Computed values

Within r2SCAN, β-Cd<sub>3</sub>TeO<sub>6</sub> is found to have a calculated density of 6.89 g/cm3, a decomposition energy (negative if stable) of -60 meV atom⁻¹ and an energy of cohesion of 3.56 eV per atom.